[r²SCAN] Ca5Au6 (space group Immm): g(EF) = 0.52 per eV per atom
[r²SCAN] rhombohedral BiZr2P (space group R3m): g(EF) = 0.093 per eV per atom